When the (110) surface of fluorite-type ScH2 in Fm-3m (10.0 Å film) is calculated with LDA, the work function is 2.58 eV.
We ran PBE on Cu2CdTiS4 in I-42m and found that its hole mass (harmonic mean over directions) is 1.046 m_e.